HSEsol predicts that Mg31BeSe32 in P-43m has a net spin moment of 0.00 μ_B/atom.